clean Mo(110), band of the symmetric Mo-N stretch of NH bonded to two Mo and N (mixed with the skeletal bend at NH bonded to two Mo and N; one mode per cell) at the reacting site after the step N2H4 → NHNH2* + H* (N2H4 dissociates at a bond to H), 1.1 nm² supercell by r²SCAN+rVV10 (remark: not checked against measurements; the product may have lower forms) → out-of-plane IR intensity per cell 0.3 km/mol
4H-SiC, titanium replacing silicon neighboring gallium replacing silicon, 4H polytype, charge 0, spin 1/2, on the hexagonal site of Si and the quasi-cubic site of Si, about Cs symmetry, nucleus: C with 4 Si at 1.87 to 1.89 Å, 2.99 Å from the atom with the most spin, mean of 2 alike by HSE (remark: probably depends on the cell's size) → A_iso(¹³C) 2.27 MHz, ¹³C anisotropic hyperfine parameter b (A∥ = a + 2b) 3.02 MHz, ∫(ρ↑ − ρ↓) dV over the atom's Voronoi cell 0.026 electrons, PAW-sphere s spin population of the atom 0.001 electrons, site-projected net spin of p character (PAW sphere) 0.017 electrons
CH3CH(CH3)OH adsorbed on Ru(0001) precovered with 3.1 Me-amd per nm², 1.59 nm² cell, Me-amd: N,N'-dimethylacetamidinate by rev-vdW-DF2 → longest C–C bond in the adsorbed species 1.53 Å, length of the C–O bond in the adsorbed state 1.44 Å
Pt2Al3 (P-3m1, No. 164), freestanding 0.81-nm-diameter nanowire oriented along the [0001] direction, wire stoichiometry Al10Pt7, 17 atoms in the 1D unit cell by r²SCAN → electronic density of states at the Fermi energy, N(EF) 0.386 states/(eV atom)
TaN (P-62m, No. 189), bound S–vacancy pair, with the vacancy on the N site,, S adjacent to 5 Ta and 2 N by PBEsol on rescaled r²SCAN geometries (remark: not checked against measurements; the small cell strains the interstitial, raising its energy) → ZPE-uncorrected E_bind(S_i–vacancy) with attraction taken as positive 3.82 eV, zero-point-corrected vacancy binding energy E_bind of interstitial S (ZPE from r2SCAN, positive when binding is favorable) 3.82 eV
clean AlN(10-10), C atom (bonded to O and Mo, and to N of the surface; C-O 1.29 Å, C-Mo 2.20 Å, C-surface N 1.44 Å) of intact adsorbed Mo(CO)6, 1.08 nm⁻² coverage by r²SCAN ΔSCF on r²SCAN+rVV10 geometries (remark: not checked against measurements; a bond of the surface opens; less sure, as electrons probably drifted into a level that the hole pulls down) → core-level C 1s binding-energy shift relative to C bonded to O and Mo in gaseous hexacarbonylmolybdenum -2.24 eV, final-state (screening) part of the C 1s shift (relative to C bonded to O and Mo in gaseous hexacarbonylmolybdenum) -1.94 eV
bare NiSi(010), in the setting Pnma, whose b is the shortest axis, I atom (bonded to Si, and to Si of the surface) of intact adsorbed SiI4, coverage 0.89 per nm² by r²SCAN ΔSCF on r²SCAN+rVV10 geometries (remark: not checked against measurements; the thin slab distorts; the surface is metastable, as it has a lower form; partly dissociated, with a bond stretched by over 18%; at best metastable, as a reacted form is lower) → BE(I 3d5/2) + Φ(adsorbate-free surface) − BE(I 3d5/2, I bonded to Si in SiI4 gas) -1.96 eV, I 3d5/2 BE shift, initial-state part (adsorbate-free surface WF added, reference: I bonded to Si in gas-phase SiI4) 0.70 eV, electronic relaxation part of the work-function-corrected iodine 3d5/2 XPS shift vs. I attached to Si in SiI4 vapour (Φ of the adsorbate-free surface added) -2.66 eV
a Si dangling bond (backed by two C and one O) near the interface of SiO2 on 3C-SiC(001), 0.8 Å into the 3C-SiC from interface 1 by HSE (remark: one site in one model; one charge is only metastable; this method failed its lab check) → transition level above valence band of 3C-SiC (0/-1) 2.67 eV
m-HfO2, oxygen vacancy neighboring strontium replacing hafnium, minimum-energy configuration at every charge state by HSE (remark: not checked against measurements) → change in charged-state formation energy at EF = VBM, q = -2, hydrostatic ΔV/V = -1.5% 208 meV, change in charged-state formation energy at EF = VBM, q = -2, hydrostatic ΔV/V = +1.5% -195 meV, change in defect formation energy at -2% biaxial strain in the (001) plane for charge state -2, with the Fermi level at the VBM 574 meV, change in defect formation energy at +2% biaxial strain in the (001) plane for charge state -2, with the Fermi level at the VBM -511 meV, formation energy change ΔE_form at the VBM for defect charge -2 (uniaxial stress ∥ [100], -1% strain) 121 meV, formation energy change ΔE_form at the VBM for defect charge -2 (uniaxial stress ∥ [100], +1% strain) -132 meV
gallium zinc oxide (amorphous, 1 Ga per 5 Zn), O atom (bonded to 4 Zn; 3.82 Å from the defect) at interstitial H (charge +1; as a hydroxyl; nearest metals Zn at 2.3 Å, Zn at 2.5 Å, Zn at 2.5 Å, Zn at 2.6 Å and Zn at 2.7 Å) by r²SCAN (remark: not checked against measurements; a learned potential made the glass; without the cell's charged background, about 0.2 eV higher per unit of positive charge; with the core hole its sign may differ) → O 1s BE shift (initial state only) vs. mean O BE of the defect-free film 0.09 eV, initial-state O 1s core-level shift (CLS) from the same atom's binding energy in the pristine structure 0.14 eV
amorphous Al2O3 on amorphous InGa3Zn2O8, O atom (bonded to 3 Al at 1.80 to 2.06 Å; 5.1 Å from the defect's centre; 3.2 Å into the amorphous Al2O3 from the interface) at an O vacancy (charge 0; 1.2 Å into the amorphous Al2O3 from the interface) in a stack by HSE06 ΔSCF (remark: atoms' shifts narrowly missed their lab check; one small model of the interface; includes a wider rearrangement of the stack; atoms move off their sites) → ΔEB(O 1s) relative to the same atom in the defect-free system 0.49 eV
gas-phase reaction Si(CH3)2(N(CH3)2)(OH) + H2O = Si(CH3)(N(CH3)2)(OH)2 + CH4 by CCSD(T)//ωB97X-D3(BJ) → ΔHr(T = 298 K) -117.1 kJ/mol
indium gallium oxide (amorphous, 1 In per 1 Ga), O atom (bonded to 2 In and 1 Ga; 3.30 Å from the defect) at an O vacancy with one H 3.2 Å away (charge -1; as H on metal; the missing O was bonded to 1 In and 2 Ga; the metals nearest to the vacant site are In at 1.7 Å, Ga at 1.7 Å, Ga at 2.2 Å, Ga at 2.6 Å and Ga at 3.5 Å) by HSE06 on r²SCAN geometries (remark: such values missed their lab check; a learned potential made the glass; metals trap two of the electrons, and in HSE06 such forms are almost never as stable as charge +1; includes a lasting rearrangement of the glass) → ¹⁷O quadrupole coupling constant (C_Q) 4.04 MHz
Al_6 cluster supported on a MoSe2 monolayer, most stable horizontal arrangement by r²SCAN+rVV10 → min. d(Al–Al), intracluster 2.58 Å, shortest interatomic distance to Se in the surface 2.53 Å, cluster net charge from Bader analysis 1.60 e, net spin magnetisation of the cluster by Hirshfeld partitioning 1.1 μB, cluster–support adhesion energy, E_adh (gas-phase cluster fixed in the adsorbed geometry as reference, positive for binding) 2.27 eV
(111) surface of TiN with a full NH overlayer where the next nitrogen layer would lie, Cl atom (in AlCl2; bonded to Al; accepting an H bond from N; one of 2 alike) of the adsorbed product of the step N-H* + AlCl3 → N-AlCl2* + HCl, 1.08 nm⁻² coverage by RPBE ΔSCF on r²SCAN+rVV10 geometries (remark: its lab check passed, but had no case like this; an idealized termination; the product may have lower forms) → Cl 2p3/2 core-level binding energy relative to EF (calibrated against one experimental peak) 199.15 eV
CuAl2 (I4/mcm, No. 140), C16-type structure, fully relaxed shear deformation in the (110)[1-11] system by GGA-PBEsol (remark: not checked against measurements) → engineering shear strain at peak shear stress 18.8 %
hydroxylated α-cristobalite SiO2(101) with 4.9 single silanols per nm², reaction O-GaCl2* + H → O-GaCl* + HCl (ligand's removal by a hydrogen atom; following O-H* + GaCl3 → O-GaCl2* + HCl; the grafted Ga is bonded to one O and one OH of the surface), surface cell area 1.63 nm² by transition-state theory on ωB97M-V//r²SCAN+rVV10 (remark: not checked against measurements) → lg(r/s⁻¹) per free surface site, gas → TS, 1 Torr, 100 °C -3.3, lg(r/s⁻¹) per free surface site, gas → TS, 1 Torr, 200 °C -1.4, lg(r/s⁻¹) per free surface site, gas → TS, 1 Torr, 300 °C -0.2, lg(r/s⁻¹) per free surface site, gas → TS, 1 Torr, 400 °C 0.7
surface reaction BH2OC(CH3)(CHC(CH3)(O))_ads → acac_ads + BH2_ads on Rh(211), acac: acetylacetonate by optB88-vdW//rev-vdW-DF2 (remark: the same calculation in rev-vdW-DF2 missed its lab check; a lower, chelated state may have been missed) → forward activation barrier from the adsorbed reactant 0.96 eV
gas-phase dissociative electron attachment e⁻ + LaCl2(NEt2) → LaCl(NEt2)⁻ (rearranged) + Cl by ωB97M-V//ωB97X-D3(BJ) (remark: not checked against measurements) → thermochemical threshold at 0 K 4.57 eV
bare CoSi2(111), ending in a Si-Co-Si trilayer, Co atom (bonded to 4 C and Co, and to Si of the surface) of intact adsorbed Co2(CO)8, coverage 0.91 per nm² by r²SCAN+rVV10 (remark: at best metastable, as a reacted form is lower) → distance from Co to its nearest bonded C neighbour 1.78 Å, length of the longest cobalt–carbon bond 1.95 Å, Co–Co bond length 2.71 Å, bond length between adsorbate Co and surface Si 2.41 Å, vertical position with respect to the top non-H surface atom prior to adsorption 2.4 Å
Si(100)-(2×1), with one Cl on each dimer atom, surface Cl atom (bonded to Si, and to Al of the adsorbate; 0.2 Å below the adsorbate-free surface's top heavy atom) beside intact adsorbed AlHMe2, coverage 0.85 per nm² by r²SCAN on r²SCAN+rVV10 geometries (remark: at best metastable, as a reacted form is lower) → Cl Bader charge (ground state) -0.79 e, final-state Bader charge of Cl, including the core-hole charge -0.09 e
Ga-Sb bond breaking by HF(aq) in GaSb modeled as a Ga(OH)2(H2O)-SbH2 cluster, with 3 extra explicit water molecules and 1 M etchant, route where the new group first attaches to the metal by ωB97M-V/SMD//B3LYP-D4 (remark: this method missed its lab check; the metal has fewer neighbors than in many solids, so may react far more easily than its film; the metal may hold too few waters; ωB97M-V's barriers on metals are below measured ones) → implicit solvation contribution to the free energy barrier at 25 °C -38.3 kJ/mol, ZPE contribution to ΔG‡ at 25 °C -2.1 kJ/mol, ΔH_therm contribution to ΔG‡(25 °C) -4.2 kJ/mol, entropic barrier −TΔS‡ at 25 °C 10.5 kJ/mol
amorphous 2:1:1 indium-gallium-zinc oxide, 14 O atoms (those within 4 Å of the defect) at interstitial H (charge -1; as H on metal; nearest metals In at 1.8 Å, In at 1.9 Å, Zn at 2.7 Å, Zn at 3.0 Å and In at 3.2 Å) by r²SCAN (remark: not checked against measurements; a learned potential made the glass; usually not the lowest form at this charge; without the cell's charged background, about 0.2 eV higher per unit of positive charge) → average initial-state O 1s core-level binding energy shift relative to the same atoms in the defect-free structure 0.01 eV
polar orthorhombic (Pca21) ZrO2 with Sc on 3.12% of the cation sites and H on 1.56% of the anion sites, stress-free, one quasi-random Zr31ScO63H cell, uniform polarization reversal with oxygen crossing the cation planes, through Pbcm by HSE06 on r²SCAN+rVV10 geometries → computed bandgap (at the transition state) 5.55 eV